First-principles data

According to r2SCAN+U, MnPtSbO6 (space group Pc) has a shear modulus μ of 82.8 GPa, a Young's modulus of elasticity of 220 GPa, a Poisson's coefficient ν of 0.33, a density ρ of 7.85 g/cm^3, an incompressibility K of 209 GPa and an A$_U$ of 1.9.
According to r²SCAN, orthorhombic LaAuSn$_2$ (space group Immm) has an interband imaginary permittivity ε″ at 3 eV of 17 and an interband imaginary permittivity ε″ at 5 eV of 6.4.
At the r2SCAN+rVV10 level, trigonal ordered In$_{0.25}$Ga$_{0.25}$Al$_{0.5}$Br$_2$ (space group P-3m1) shows a hole eff. mass (ab plane) of 3.5 m0 and a hole effective mass along the c axis of 8.9 m0.
According to r²SCAN, tetragonal VNi$_4$Cu$_3$ (space group I4/mmm) has a bulk modulus B$_0$ of 203 GPa.
According to HSE06, monoclinic GdNiO$_2$ (space group C2/m) has a theoretical energy gap of 2.9 eV.
According to r2SCAN+rVV10, CsCrSnS4 (space group Pm) has a b-axis hole effective mass of 0.53 m0 and an a-axis hole mass m$_h$,a of 6.0 m0.
According to r²SCAN, monoclinic ordered W$_{0.5}$Mo$_{0.5}$ (space group P2$_1$/m) has a reflectance (λ = 450 nm) of 56 %, a reflectance (λ = 550 nm) of 58 %, a reflectance (λ = 633 nm) of 57 % and a reflectance (λ = 650 nm) of 57 %.
At the GW (G0W0 from r2SCAN) level, cubic double perovskite Pb$_2$ScTaO$_6$ shows a theoretical energy gap of 3.9 eV.